Formula, Symmetry, Functional, Remark, Result
Li2Na2PRb2Sb, Pm, GGA-PBEsol, -, energy of formation -0.4 eV/atom
TlGaO2, Ima2, MACE-MPA-0 (machine-learned potential), without LO-TO splitting, top optical phonon 698 cm-1